First-principles data

Compound	Symmetry	Case	Theory	Remark	Substitution energy [eV]
UReB4	Cmmm, #65	Hf_U center, 1/4 substitution	LDA+SOC	doubtful: it includes the strain energy of another functional's geometry	0.0
NbNiSn	P63/mmc, #194	In_Sn center, 1/12 substitution	r2SCAN+SOC	doubtful: it includes the strain energy of another functional's geometry	0.2
Ba4PtO6	R-3c, #167	Fe_Pt center, 1/4 substitution	PBEsol	-	-0.7
Hf2CSb	R-3m	Ge substituting for Sb, 1 in 7	MS1	-	-0.1
Sr2InSbO6	C2/m, #12	N_O center (3-fold site), 1/18 substitution	HSE06	doubtful: it includes the strain energy of another functional's geometry	5.2
Ti8CN3	P-4m2	O substituting for N (site 1 of 2), 1 in 6	MACE-MPA-0 (machine-learned potential)	-	-1.5
In6NP4As	P3m1, #156	Sn_In center (site 2 of 6), 1/18 substitution	LDA	doubtful: it includes the strain energy of another functional's geometry	0.7
Nb3MnS6	P6322, #182	Cd_Mn center, 1/4 substitution	r2SCAN	-	1.1